* manganese iron oxide (MnFeO2) [P-4m2, #115], temperature: 300: Boltzmann equation in r²SCAN+U mean width of the phonons, as a share of their frequency, in r2SCAN+U at 300 K 2.4 %, share of the lattice thermal conductivity that is tunnelling between modes at 300 K by the Boltzmann equation in r2SCAN+U 2.02 %
* nickel oxide (Ni11O12) [P3112, #151], temperature: 300: Boltzmann equation in r²SCAN+U mean width of the phonons, as a share of their frequency, in r2SCAN+U at 300 K 1.6 %
* lanthanum cobalt niobium oxide (La3Co2NbO9) [P21/c, #14], temperature: 300: Boltzmann equation in r²SCAN+U mean width of the phonons, as a share of their frequency, in r2SCAN+U at 300 K 3.1 %, share of the lattice thermal conductivity that is tunnelling between modes at 300 K by the Boltzmann equation in r2SCAN+U 25.00 %
* barium copper oxide (BaCu2O4) [Pnma, #62], temperature: 300: Boltzmann equation in r²SCAN+U mean width of the phonons, as a share of their frequency, in r2SCAN+U at 300 K 1.8 %, share of the lattice thermal conductivity that is tunnelling between modes at 300 K by the Boltzmann equation in r2SCAN+U 7.14 %
* pyrochlore Lu2V2O7 [Fd-3m, #227], temperature: 300: Boltzmann equation in r²SCAN+U mean width of the phonons, as a share of their frequency, in r2SCAN+U at 300 K 14.1 %
* potassium cobalt manganese oxide (KCoMn2O6) [P-31m, #162], temperature: 300: Boltzmann equation in r²SCAN+U mean width of the phonons, as a share of their frequency, in r2SCAN+U at 300 K 0.7 %, share of the lattice thermal conductivity that is tunnelling between modes at 300 K by the Boltzmann equation in r2SCAN+U 1.00 %
* V6Si2O13 [P-1, #2], temperature: 300: Boltzmann equation in r²SCAN+U mean width of the phonons, as a share of their frequency, in r2SCAN+U at 300 K 0.9 %, share of the lattice thermal conductivity that is tunnelling between modes at 300 K by the Boltzmann equation in r2SCAN+U 2.36 %
* RbCrTiV2O8 [Cm], temperature: 300: Boltzmann equation in r²SCAN+U mean width of the phonons, as a share of their frequency, in r2SCAN+U at 300 K 2.9 %, share of the lattice thermal conductivity that is tunnelling between modes at 300 K by the Boltzmann equation in r2SCAN+U 6.12 %
* cadmium vanadium oxide (CdV4O9) [P4/n, #85], temperature: 300: Boltzmann equation in r²SCAN+U mean width of the phonons, as a share of their frequency, in r2SCAN+U at 300 K 1.8 %, share of the lattice thermal conductivity that is tunnelling between modes at 300 K by the Boltzmann equation in r2SCAN+U 10.76 %
* cadmium vanadium oxide (CdV2O4) [I41/a, #88], temperature: 300: Boltzmann equation in r²SCAN+U mean width of the phonons, as a share of their frequency, in r2SCAN+U at 300 K 1.4 %, share of the lattice thermal conductivity that is tunnelling between modes at 300 K by the Boltzmann equation in r2SCAN+U 3.02 %
* CsTlNi2Cr3O12 [P213, #198], temperature: 300: Boltzmann equation in r²SCAN+U mean width of the phonons, as a share of their frequency, in r2SCAN+U at 300 K 8.1 %
* Mg2NiO3 [P63/mmc], temperature: 300: Boltzmann equation in r²SCAN+U mean width of the phonons, as a share of their frequency, in r2SCAN+U at 300 K 1.1 %, share of the lattice thermal conductivity that is tunnelling between modes at 300 K by the Boltzmann equation in r2SCAN+U 4.58 %
* strontium tungsten oxide (Sr2W2O7) [C2/c, #15], temperature: 300: Boltzmann equation in r²SCAN+U mean width of the phonons, as a share of their frequency, in r2SCAN+U at 300 K 6.1 %, share of the lattice thermal conductivity that is tunnelling between modes at 300 K by the Boltzmann equation in r2SCAN+U 34.49 %
* magnesium vanadium oxide (MgV2O5) [Cmcm, #63], temperature: 300: Boltzmann equation in r²SCAN+U mean width of the phonons, as a share of their frequency, in r2SCAN+U at 300 K 2.6 %, share of the lattice thermal conductivity that is tunnelling between modes at 300 K by the Boltzmann equation in r2SCAN+U 6.28 %
* TbBiV2W2O12 [P21], temperature: 300: Boltzmann equation in r²SCAN+U mean width of the phonons, as a share of their frequency, in r2SCAN+U at 300 K 2.1 %, share of the lattice thermal conductivity that is tunnelling between modes at 300 K by the Boltzmann equation in r2SCAN+U 17.92 %
* RaCr2VO6 [Cmc21], temperature: 300: Boltzmann equation in r²SCAN+U mean width of the phonons, as a share of their frequency, in r2SCAN+U at 300 K 1.3 %, share of the lattice thermal conductivity that is tunnelling between modes at 300 K by the Boltzmann equation in r2SCAN+U 4.01 %
* BiNiO3 [P-1], temperature: 300: Boltzmann equation in r²SCAN+U mean width of the phonons, as a share of their frequency, in r2SCAN+U at 300 K 2.8 %, share of the lattice thermal conductivity that is tunnelling between modes at 300 K by the Boltzmann equation in r2SCAN+U 12.20 %
* Ni2VO4F [P21/c, #14], temperature: 300: Boltzmann equation in r²SCAN+U mean width of the phonons, as a share of their frequency, in r2SCAN+U at 300 K 1.6 %, share of the lattice thermal conductivity that is tunnelling between modes in r2SCAN+U at 300 K 6 %
* NaAg3Bi2Ni4V6O24 [C2/c, #15], temperature: 300: Boltzmann equation in r²SCAN+U mean width of the phonons, as a share of their frequency, in r2SCAN+U at 300 K 5.5 %, share of the lattice thermal conductivity that is tunnelling between modes in r2SCAN+U at 300 K 68 %
* zinc nickel oxide (Zn10Ni3O16) [C2/m, #12], temperature: 300: Boltzmann equation in r²SCAN+U mean width of the phonons, as a share of their frequency, in r2SCAN+U at 300 K 4.3 %, share of the lattice thermal conductivity that is tunnelling between modes in r2SCAN+U at 300 K 34 %
* BaCu2Ge2O7 [Pnma], temperature: 300: Boltzmann equation in r²SCAN+U mean width of the phonons, as a share of their frequency, in r2SCAN+U at 300 K 1.8 %, share of the lattice thermal conductivity that is tunnelling between modes in r2SCAN+U at 300 K 16 %
* nickel oxide (Ni5O8) [P2/m, #10], temperature: 300: Boltzmann equation in r²SCAN+U mean width of the phonons, as a share of their frequency, in r2SCAN+U at 300 K 0.7 %, share of the lattice thermal conductivity that is tunnelling between modes at 300 K by the Boltzmann equation in r2SCAN+U 1.81 %
* barium lutetium manganese oxide (BaLu2MnO5) [Pnma, #62], temperature: 300: Boltzmann equation in r²SCAN+U mean width of the phonons, as a share of their frequency, in r2SCAN+U at 300 K 3.0 %, share of the lattice thermal conductivity that is tunnelling between modes at 300 K by the Boltzmann equation in r2SCAN+U 14.38 %
* Ag2Zn2Fe(PO4)3 [P21, #4]: Boltzmann equation in r²SCAN+U mean width of the phonons, as a share of their frequency, in r2SCAN+U at 300 K 14.0 %